VMo3N4 (P-6m2), strained +1.2% in shear between [0001] and [1-100] by DFT-PBEsol -> electrical resistivity at 300 K 18.3 micro-ohm cm
GaAl2N3 (P4/nmm), at 20 GPa by PET-OMAD-S (machine-learned potential) -> cell volume per atom 8.1 Å3/atom
Cs3Au3P2 (R-3m), uniaxial strain ∥ [11-20]: +2.25%, transverse dimensions constant by DFT (r2SCAN) -> calculated band gap Eg 1.39 eV
pyrochlore Lu2Ti2O7, +1% biaxial strain parallel to (001) by DD-RSH-CAM+SOC -> calculated band gap Eg 5.41 eV
D1a WNi4 by hybrid DFT (HSE06) -> density of states within about 0.4 eV of the Fermi energy 0.530 states/eV per atom, highest Gamma-point phonon wavenumber of the calculated cell 271.7 1/cm
HfIrCu2 (P4/mmm) by rev-vdW-DF2 -> ΔHf -0.34 eV atom⁻¹
AgAuZnCl4 (I-4) by TM (remark: doubtful: it relaxed to a cell whose proportions differ from the given one's by over 8%) -> cell volume per atom 23.4 Å3/atom
Zr2TiAu (P4/mmm) by DFT (r2SCAN) -> lattice parameter along the a axis 3.150 Å, unit-cell edge length c 8.075 Å, crystallographic density Dx 8.853 g cm⁻³, average distance from each atom to its closest neighbor 3.000 Å, shortest Au nearest-neighbour distance 2.994 Å, longest Au–X distance (X = first-shell neighbor) 3.150 Å
CdHg2In3Sb3Se3 (Cm) by hybrid DFT (HSE06) (remark: doubtful: the gap is so narrow that the bands may be inverted) -> hole effective mass (harmonic mean over directions) 0.077 m₀
α-TiCr2, +0.5% strain applied along the [111] axis by AM05 -> density of states within about 0.2 eV of the Fermi energy 0.544 states/eV per atom
Ca2Ga2O5 (Fmmm) by SevenNet-l3i5 (machine-learned potential) -> polycrystalline shear modulus in the Voigt-Reuss-Hill approximation 53.46 GPa, E_Hill 139.2 GPa, highest Gamma-point phonon wavenumber of the calculated cell 669.2 1/cm, Poisson's ratio from the Hill-averaged bulk and shear moduli 0.301, longitudinal wave velocity of the polycrystalline aggregate 6.566 km/s, transverse elastic wave velocity in the polycrystal 3.501 km/s
Au2Ni3Sn2 (R-3m) by AM05 -> ΔHf -0.16 eV atom⁻¹
LaScO3 (P-6m2) by SOGGA -> Debye temperature from elastic constants 381.2 K
Bi3SbS3Te3 (Pm), -0.8% uniaxial strain along [010] by ωB97X -> calculated lowest direct band-gap energy E_dir 4.771 eV
Sc2SbSe (R3m), cell parameters taken from Sc2SbTe by DFT-PBEsol -> phonon-limited basal-plane resistivity at 300 K 73.20 micro-ohm cm, phonon-limited resistivity along the c axis at 300 K 204.6 micro-ohm cm, λep 0.597, electronic mean free path at T = 300 K 2.461 nm
In2Al2NAs3 (Cm) by hybrid DFT (HSE06) -> cell volume per atom 21.6 Å3/atom